DFT results

- B₂H₆ on the bare p(2×2)-reconstructed Si(100) surface with buckled dimers, coverage 0.85 per nm², intact: RPBE-D3//r²SCAN+rVV10 (remark: the same calculation in r2SCAN+rVV10 missed its lab check; at best metastable, as a reacted form is lower in r2SCAN+rVV10) adsorption energy, defined as E(adsorbate/surface) − E(surface) − E(free adsorbate) -0.32 eV
- H₂O(ads) on O-precovered Ru(101̄5) with an O areal density of 8.9 × 10^14 cm⁻², 1.35 nm² cell: optB88-vdW//rev-vdW-DF2 (remark: the same calculation in rev-vdW-DF2 missed its lab check on clean surfaces; the layer rearranges into a higher form than its reference, and a lower one may exist; the search may have missed a lower arrangement of the layer) energy of adsorption (negative = exothermic) -1.03 eV, coverage-induced change in adsorption energy from the clean surface (positive if weaker) -0.21 eV
- HNiPr₂ adsorbed on the bare (111) facet of Cu, coverage 1.14 per nm², intact: rev-vdW-DF2 (remark: the same calculation in r2SCAN+rVV10 missed its lab check) adsorption energy, defined as E(adsorbate/surface) − E(surface) − E(free adsorbate) -0.86 eV
- CO adsorbate on a clean TiO₂(101) substrate (anatase phase), coverage 0.86 per nm², intact: rev-vdW-DF2//r²SCAN+rVV10 adsorption energy, defined as E(adsorbate/surface) − E(surface) − E(free adsorbate) -0.43 eV
- Mo(PF₃)₆ adsorbed on silicon-terminated Mo₃Si(110) after deposition of 8.9 at./nm² of silicon, 2.03 nm² cell: r²SCAN+rVV10//rev-vdW-DF2 (remark: the same calculation in rev-vdW-DF2 missed its lab check on clean surfaces) energy of adsorption (negative = exothermic) -0.69 eV, coverage-induced change in adsorption energy from the clean surface (positive if weaker) -0.04 eV
- PtO adsorbed on Pt(111): optB88-vdW//rev-vdW-DF2 (remark: the same calculation in rev-vdW-DF2 missed its lab check) energy of adsorption (negative = exothermic) -3.98 eV, E_form (ref. Pt(s), H₂O(g), H₂(g)) 2.10 eV
- SiCl₄ adsorbed at the bare (100) facet of TiC, coverage 0.82 per nm², intact: rev-vdW-DF2 (remark: the same calculation in r2SCAN+rVV10 missed its lab check) adsorption energy, defined as E(adsorbate/surface) − E(surface) − E(free adsorbate) -1.51 eV
- SiHCl₃ on p(2×2)-O/Ir(111), 0.25 ML O in fcc hollows, coverage 0.98 per nm², intact: r²SCAN+rVV10 (remark: not checked against measurements; partly dissociated, with a bond stretched by over 18%; at best metastable, as a reacted form is lower in r2SCAN+rVV10) adsorption energy, defined as E(adsorbate/surface) − E(surface) − E(free adsorbate) -1.23 eV
- Mo((CH3)3CN)2(N(CH3)2)2 adsorbed on Mo(110) precovered with 2.3 (CH3)3CN per nm², 1.75 nm² cell: RPBE//rev-vdW-DF2 (remark: the same calculation in rev-vdW-DF2 missed its lab check on clean surfaces) energy of adsorption (negative = exothermic) 4.09 eV, coverage-induced change in adsorption energy from the clean surface (positive if weaker) 4.53 eV
- hexafluoroacetylacetone (enol) adsorbed on amorphous SiO2 with 2.1 OSiMe3 and 2.1 OH per nm², coverage 0.69 per nm², intact: RPBE-D3//r²SCAN+rVV10 (remark: not checked against measurements; one small patch, and a learned potential made the glass; the surface is metastable, as it has a lower form) adsorption energy, defined as E(adsorbate/surface) − E(surface) − E(free adsorbate) -0.43 eV
- SiMe3Cl adsorbed on fluorinated monoclinic HfO2(001), with 7.6 bridging F per nm², coverage 0.95 per nm², intact: RPA+rSE@PBEsol//r²SCAN+rVV10 (remark: not checked against measurements; one of several forms of this termination; the surface is metastable, as it has a lower form; at best metastable, as a reacted form is lower in r2SCAN+rVV10) adsorption energy, defined as E(adsorbate/surface) − E(surface) − E(free adsorbate) -0.81 eV
- Cl atom adsorbed on bare MgO(100), coverage 0.71 per nm²: ωB97M-V//r²SCAN+rVV10 (remark: not checked against measurements) adsorption energy, defined as E(adsorbate/surface) − E(surface) − E(free adsorbate) -1.12 eV, E_ads (vs. ½ Cl₂) 0.13 eV